Calculated properties

According to r2SCAN, Cu2InGaS4 (space group I-4, #82) has an average volume per atom of 19.9 Å3/atom.